HSE06 gives interstitial Cu in tetragonal BaTiO3 in P4mm (remark: the perfect host is probably unstable at 0 K) a nearest-neighbour distance d_NN of Cu (neighbour: O), charge +3 of 1.81 angstrom, a nearest-neighbour distance d_NN of Cu (neighbour: O), charge +2 of 1.92 angstrom and a nearest-neighbour distance d_NN of Cu (neighbour: O), charge +1 of 2.03 angstrom.
DD-RSH-CAM gives Cu_{Ge} in rutile GeO2 in P42/mnm (remark: this charge state isn't settled) a nearest-neighbour distance d_NN of Cu (neighbour: O), charge -2 of 1.98 angstrom and a displacement of Cu from the lattice site in charge state -2 of 0.00 angstrom.
DD-RSH-CAM predicts that Cu_{i} in sinoite (Si2ON2) (remark: this charge state isn't settled) has a nearest-neighbour distance d_NN of Cu (neighbour: O), charge -2 of 2.17 angstrom and a nearest-neighbour distance d_NN of Cu (neighbour: Si), charge -3 of 2.32 angstrom.
DD-RSH-CAM gives Cu_{Hf} in t-HfO2 (remark: this charge state isn't settled) a nearest-neighbour distance d_NN of Cu (neighbour: O), charge -2 of 1.98 angstrom, a displacement of Cu from the lattice site in charge state -2 of 0.29 angstrom, a nearest-neighbour distance d_NN of Cu (neighbour: O), charge -3 of 2.22 angstrom and a displacement of Cu from the lattice site in charge state -3 of 0.04 angstrom.
HSE06 predicts that Cu_{Zr} in Pb2ZrTiO6 in R3m (remark: this charge state isn't settled) has a nearest-neighbour distance d_NN of Cu (neighbour: O), charge +3 of 1.92 angstrom, a displacement of Cu from the lattice site in charge state +3 of 0.50 angstrom, a nearest-neighbour distance d_NN of Cu (neighbour: O), charge -2 of 1.95 angstrom, a displacement of Cu from the lattice site in charge state -2 of 0.21 angstrom, a nearest-neighbour distance d_NN of Cu (neighbour: O), charge -3 of 1.82 angstrom and a displacement of Cu from the lattice site in charge state -3 of 1.09 angstrom.
DD-RSH-CAM predicts that Cu on Li's site in ferroelectric LiTaO3 in R3c has a nearest-neighbour distance d_NN of Cu (neighbour: O), charge +1 of 1.98 angstrom, a displacement of Cu from the lattice site in charge state +1 of 0.12 angstrom, a nearest-neighbour distance d_NN of Cu (neighbour: O), charge 0 of 2.03 angstrom and a displacement of Cu from the lattice site in charge state 0 of 0.54 angstrom.